[HSE06+D3] TlCl in Cmcm, orthorhombic: magnetic moment = 0.00 μ_B/atom